Calculated properties

Ta6NbWC4N4 (space group Fmm2) was studied in r²SCAN+SOC (remark: doubtful: it includes the strain energy of another functional's geometry), where its energy of mixing from Ta3NbC2N2 and Ta3WC2N2 in the Pmm2 structure equals -2.045 meV/atom.